At the r2SCAN level, Ni₂H (#60) shows a shear elastic modulus of 69 GPa and a modulus of elasticity of 185 GPa.
According to the study of adsorption in HSE06 (starting from r2SCAN's structures), a (100)-oriented Ga₃MnO₆ surface (#2) (slab: large) has a ΔE_ads(OH) at the HSE06 level of 1.50 eV.
According to r2SCAN+D4, PtTe (#166) has a shear elastic modulus of 28 GPa and a modulus of elasticity of 74 GPa.
According to r2SCAN, PtCo (#12) has a computed E_gap of 0.00 eV. In experiments on PtCo (phase not stated), the band gap is 0 eV (metallic, no gap).
At the r2SCAN level, a (213)-oriented RuNiLa surface (#74) shows a surface energy σ of 1.39 J/m2.
At the r2SCAN+U, with faces that a learned potential relaxed and DFT didn't level, LiFe5O8 (P4332) shows an energy of formation of a 5 nm nanocrystal based on surface slabs optimised with an ML potential instead of DFT of -1.663 eV atom⁻¹.
According to r2SCAN, Rh15Pt8Sn5 (R-3m) has a net magnetic moment μ of 0.00 μB/atom.
At the r2SCAN+rVV10 level, SrBa₂Cs₂O₄ (#160) shows an E_form of -2.31 eV atom⁻¹.